Computed values

According to r²SCAN+rVV10, I4/mcm CoSn2(100) on P63mc ZnO(10-10) (remark: this method failed a lab check: work of separation) has a work of separation W$_{sep}$ of 0.957 J/m2.
According to r²SCAN+rVV10, L10 NbIr(101) deposited on rock-salt MgO(100) (remark: this method failed a lab check: work of separation) has a work of separation W$_{sep}$ of 1.65 J/m2.
At the r²SCAN+rVV10 level, cubic NaF(100) deposited on cubic KCl(100), lattice match 2 shows a work of separation W$_{sep}$ of 0.215 J/m2, a shortest distance across the interface of 2.88 Å and an interface dipole of 0.226 eV.
At the r²SCAN+rVV10 level, orthorhombic InOF(101) deposited on orthorhombic SrH$_2$(011) shows a work of separation W$_{sep}$ of 1.70 J/m2, a shortest distance across the interface of 1.80 Å and an interface dipole of 1.34 eV.
At the r²SCAN+rVV10 level, brownmillerite-type Ca$_2$Al$_2$O$_5$(010) deposited on tetragonal GeO$_2$(100) shows a work of separation W$_{sep}$ of 1.89 J/m2, a shortest distance across the interface of 1.78 Å and an interface dipole of -0.802 eV.
According to r²SCAN+rVV10, tetragonal CuAlS$_2$(101) deposited on hexagonal ZnO(11$\bar{2}$0) has a work of separation W$_{sep}$ of 1.26 J/m2, a shortest distance across the interface of 1.76 Å and an interface dipole of 0.380 eV.
According to r²SCAN+rVV10, Fm-3m BaTe(100) on I4/mcm Ba3SiO5(001) has a work of separation W$_{sep}$ of 0.674 J/m2, a shortest distance across the interface of 2.41 Å and an interface dipole of 2.20 eV.
According to r²SCAN+rVV10, the In(101)–polar orthorhombic hafnia-type ZrO$_2$(100) interface (remark: this method failed a lab check: a work of adhesion's change between two substrates) has a work of separation W$_{sep}$ of 0.510 J/m2, a work of adhesion (capped at twice the metal surface energy) of 0.514 J/m2 and a Young's contact angle of 90.3 °.
According to r²SCAN+rVV10, zinc-blende ZnTe(110) deposited on orthorhombic LaYO$_3$(100), lattice match 2 has a work of separation W$_{sep}$ of 1.16 J/m2, a shortest distance across the interface of 1.92 Å and an interface dipole of 1.16 eV.
According to r²SCAN+rVV10, rhombohedral NaLuS$_2$(10$\bar{1}$4) deposited on cubic SrZrO$_3$(110) has a work of separation W$_{sep}$ of 1.00 J/m2, a shortest distance across the interface of 2.08 Å and an interface dipole of 0.506 eV.
At the r²SCAN+rVV10 level, orthorhombic GeS(001) deposited on cubic SrO(100) shows a work of separation W$_{sep}$ of 0.812 J/m2, a shortest distance across the interface of 1.87 Å and an interface dipole of 2.02 eV.
According to r²SCAN+rVV10, Fm-3m Cu(111) on R-3m CdCl2(0001) (remark: this method failed a lab check: work of separation) has a work of separation W$_{sep}$ of 0.326 J/m2.